Formula, Space group, Case, Theory, Remark, Result
La2HfScGa4, P4/mmm, -, r2SCAN, -, ΔHf -0.56 eV/atom
tetragonal Ba₂Pd₄AuP₃, P4̄m2, -, SevenNet-l3i5 (machine-learned potential), -, lowest optical-branch frequency at the BZ center (negative for an imaginary mode) -69.16 cm-1
triclinic W₂Rh₂CoAl₅, P1, P1 ordering, PET-OMat-S (machine-learned potential), -, polycrystalline shear wave velocity 2.843 km s⁻¹; Debye temperature derived from elastic moduli 391.9 K
LaAg2BiO2Se2, P4mm, -, PBEsol, without LO-TO splitting, highest optical phonon frequency at Γ 413 cm-1